1. PbS in P2$_1$/m: r²SCAN E$_f$ -0.54 eV atom⁻¹; vs expt.: PbS (Fm-3m): formation enthalpy -100 kJ/mol (298 K)
2. β-BaCu$_2$S$_2$: HSE E$_f$ -1.13 eV atom⁻¹
3. Ba$_8$YNi in P-3m1: r²SCAN E$_f$ -0.01 eV atom⁻¹
4. Pt$_3$Sc$_2$S$_6$ in C2/m: r²SCAN+D4 E$_f$ -1.09 eV atom⁻¹
5. CdI2-type SiS$_2$: rev-vdW-DF2 E$_f$ -0.61 eV atom⁻¹; vs expt.: SiS2 (Ibam): formation enthalpy -250.6 kJ/mol (298 K)
6. Cs$_2$MgBr$_4$ in I4/mmm: r²SCAN+rVV10 E$_f$ -1.94 eV atom⁻¹
7. tetragonal TlInSe2 in I4/mcm: GGA-PBEsol E$_f$ -0.49 eV atom⁻¹
8. Ba$_3$Sc$_2$Cr$_2$As$_2$O$_5$ in I4/mmm: r²SCAN E$_f$ -2.50 eV atom⁻¹